{"formula": "ordered Si₀.₅Ge₀.₅", "sg": "P-6m2, #187", "case": "+1.5% biaxial strain parallel to (10-10)", "xc": "Hartree-Fock", "computed bandgap energy [eV]": 6.08, "lab value": "Si0.5Ge0.5 (alloy, amorphous): optical gap 1.45 eV (film, hydrogenated a-Si,Ge:H, about 50 at.% Ge, glow discharge, Tauc plot)"}
{"formula": "ScCuTe₂", "sg": "R-3m, #166", "xc": "DFT-HSE06", "computed bandgap energy [eV]": 0.77}